Zr₄NiCu [I422, #97], (1 0 0) surface plane, 13.1 Å film by DFT-PBEsol => surface energy per unit area 2.0 J m-2